First-principles data

Within r²SCAN+rVV10 with HSE06 band edges, cubic AlSb(100) grown on tetragonal AlInAs2(100) [zincblende (110)] is found to have a valence band discontinuity ΔEv (positive if higher in AlSb) of 0.598 eV and a conduction band discontinuity ΔEc (positive if higher in AlSb) of 0.754 eV.